Calculated properties

Q: What does DFT (r2SCAN) give for PdRuF6 [R-3] (+0.5% biaxial strain in the (0001) plane)?
A: The lowest optical-branch frequency at the BZ center (negative for an imaginary mode) is -857.3 cm^-1.

Q: What does MACE-MPA-0+D3(BJ) (machine-learned potential) give for BaBi₂O₄ [C2/m] (under an applied pressure of 3 GPa)?
A: The lowest optical-branch frequency at the BZ center (negative for an imaginary mode) is 43.35 cm^-1.

Task: estimate the DFT (r2SCAN) result for Mo₂Si₃C₅ [R3m].
Answer: lowest optical-branch frequency at the BZ center (negative for an imaginary mode) 77.07 cm^-1

Task: estimate the PET-OMat-S (machine-learned potential) result for LaNiO₂ [P4/mmm] (biaxial ε∥ = -2.4%, (001) plane).
Answer: lowest optical-branch frequency at the BZ center (negative for an imaginary mode) -98.92 cm^-1

Task: estimate the DFT-PBEsol result for PdCu₄Sn [F4̄3m].
Answer: lowest optical-branch frequency at the BZ center (negative for an imaginary mode) 61.55 cm^-1, electron-phonon coupling parameter 0.556 and 300 K electron mean free path 5.314 nm

Task: estimate the DFT (r2SCAN) result for InAl₂P₂As [I4̄m2] ([110] axis strained uniaxially by -3.6%).
Answer: lowest optical-branch frequency at the BZ center (negative for an imaginary mode) 81.52 cm^-1, isotropic average of the lattice thermal conductivity tensor at 300 K 31.17 W/(m K), lattice thermal conductivity perpendicular to the c axis at 300 K 36.03 W/(m K) and average lattice thermal conductivity of the isotopically pure crystal at 300 K 31.26 W/(m K)

Task: estimate the r2SCAN+D3(BJ) result for SO2 [P21] (at 3 GPa).
Answer: lowest optical-branch frequency at the BZ center (negative for an imaginary mode) 78.45 cm^-1

Task: estimate the PET-MAD-S 1.6 (machine-learned potential) result for Ta2MoN3 [R32].
Answer: lowest optical-branch frequency at the BZ center (negative for an imaginary mode) 185.0 cm^-1